First-principles data

| compound | symmetry | case | expt. | functional | remark | result |
|---|---|---|---|---|---|---|
| monoclinic CsTlIn2ICl3 | #8 | - | - | HISS | - | CBM effective mass 0.78 m_0 |
| PdPt3In4 | Im-3m | - | - | BLYP | - | theoretical band gap 0.0 eV |
| rhombohedral ZnAl4Sb4S | #160 | - | - | r2SCAN meta-GGA | - | theoretical band gap 0.7 eV |
| tetragonal Cs2Ba2PAs | #99 | - | - | HSE06 hybrid DFT | - | mean atomic volume 45 A^3/atom |
| trigonal CeZrSbO6 | #149 | - | - | TASK | - | maximum atom-resolved spin moment 0.984 μB |
| rhombohedral Zr4C2NO | #166 | - | - | DFT (PBEsol) | - | heat of formation -1.7 eV/atom |
| tetragonal BeMn3Te4 | #115 | - | - | r2SCAN meta-GGA | not the ground state | heat of formation -0.5 eV/atom |
| tetragonal Pb2NbO4 | #139 | - | - | LAK | - | density of states within about 0.2 eV of the Fermi energy 0.425 states/eV per atom |
| tetragonal ScRhPtSn | #119 | - | - | r2SCAN meta-GGA | - | unit cell dimension a 4.222 Å; unit-cell edge length c 7.597 Å; ρ_calc 11.32 g/cm3; average nearest-neighbor distance ⟨dNN⟩ 2.840 Å |
| monoclinic Sc5Pb4 | #12 | - | - | DFT (PBEsol) | - | mean atomic volume 24 A^3/atom |
| hcp cobalt metal | #194 | uniaxial strain ε = -2.4% along [1-100] | unstrained Co (P63/mmc): saturation moment per atom 1.72 μB (bulk) | HSE06 hybrid DFT | - | net magnetic moment μ 1.9 μB per atom |
| PdTeO3 | P21/m | +2% biaxial strain in the (001) plane | - | r2SCAN meta-GGA | - | strong optical absorption onset E_onset at 10 μm⁻¹ 2.171 eV; spectral reflectance at 589 nm 24.34 %; real refractive index (589 nm) 2.884; Im(ñ) at 589 nm 0.404; real refractive index (193 nm) 1.879; Im(ñ) at 193 nm 1.300 |
| trigonal Zr3NbAl2N2 | #156 | - | - | PET-MAD-S 1.6 (machine-learned potential) | - | bulk modulus B0 149 GPa |
| trigonal Hf4SnS3Se7 | #156 | uniaxial strain ε = +1.6% along [1-100] | - | HSE06+D3 | - | unit cell dimension a 3.753 Å; unit-cell edge length c 31.22 Å; ρ_calc 6.522 g/cm3; average nearest-neighbor distance ⟨dNN⟩ 2.617 Å; minimum first-shell distance around S 2.542 Å; longest S–neighbour distance in the first coordination sphere 2.605 Å |
| monoclinic In3Ga4SbAs6 | #8 | - | - | SevenNet-l3i5+D3(BJ) (machine-learned potential) | - | mean atomic volume 26 A^3/atom |
| orthorhombic molybdenum diphosphide | #36 | - | - | optB88-vdW | - | density of states within about 0.2 eV of the Fermi energy 0.173 states/eV per atom |
| 2H-ScCuO2 | #194 | strained +2.4% in shear between [1-100] and [11-20] | - | CHGNet 0.3.0+D3(BJ) (machine-learned potential) | - | strain-induced change in total energy 0.987 meV atom⁻¹; stress in shear 1.064 GPa |
| Cu3Rh2PtNi2 | Cm | - | - | r2SCAN meta-GGA | - | average of the 12 shortest interatomic distances from the Cu site 2.594 Å |
| Ti2Co6B | Fm-3m | - | - | MS2 | - | density of states within about 0.2 eV of the Fermi energy 0.231 states/eV per atom; DOS spin polarization near EF -79.90 %; maximum atom-resolved spin moment 0.702 μB |
| orthorhombic Ag2AsOF5 | #44 | - | - | HSE06 hybrid DFT | doubtful: two programs disagree under PBEsol | unit cell dimension a 6.350 Å; unit-cell edge length c 6.478 Å |
| Ti3Au3Zn3Al2Ga | P-1 | P-1 order with 44% unlike pairs | - | r2SCAN meta-GGA | - | ρ_calc 9.351 g/cm3; average nearest-neighbor distance ⟨dNN⟩ 2.744 Å; unit cell dimension a 5.668 Å; lattice constant b 8.733 Å; unit-cell edge length c 8.927 Å |
| cubic TaNi7 | #225 | - | - | MACE-MPA-0 (machine-learned potential) | - | longitudinal acoustic velocity (polycrystalline average) 5.562 km s⁻¹; aggregate shear-wave velocity VS 2.815 km s⁻¹; Debye temperature from elastic constants 413.3 K |
| Ba2Ag2SnSe4S | Cm | - | - | PET-OMAD-S (machine-learned potential) | - | heat of formation -1.0 eV/atom |
| trigonal PbZnSeTe | #156 | - | - | r2SCAN meta-GGA | - | ρ_calc 6.075 g/cm3; average nearest-neighbor distance ⟨dNN⟩ 2.688 Å; unit cell dimension a 4.141 Å; unit-cell edge length c 8.819 Å; average of the 4 shortest interatomic distances from the Zn site 2.557 Å |